Calculated properties

[r2SCAN+rVV10] initially bare monoclinic HfO2(-111), after adsorbing 1.5 HCl per nm², reaction HCl(g) → HCl(surface, split or whole), 1.31 nm² cell (remark: not checked against measurements): mean energy of reaction for building up this coverage from zero = -2.21 eV, avg. reaction energy, initial coverage 0.8 nm⁻², final coverage as stated = -2.19 eV